Computed values

r²SCAN molecular dynamics predicts that the recoil ejection of HfCl from the surface of initially clean m-HfO₂(1̄11) carrying 3.1 added HCl per nm² (kick along the outward normal to the group HfCl as a whole, which has 5 Hf-O bonds to the surface and whose Hf lies 2.47 Å below the highest atom, 1.31 nm² cell at 0 K, one trajectory after a recoil of 25.35 eV, the departing fragment being the kicked atoms with any ligands that hung on them, less any that have broken away) has an E_kin,n of the outgoing fragment at 98.8 fs of 7.18 eV, an E_kin,n of the outgoing fragment at 119.8 fs of 5.70 eV, an E_kin,n of the outgoing fragment at 143.8 fs of 3.98 eV, an E_kin,n of the outgoing fragment at 173.8 fs of 2.64 eV, an E_kin,n of the outgoing fragment at 205.3 fs of 2.77 eV and an E_kin,n of the outgoing fragment at 238.3 fs of 2.39 eV.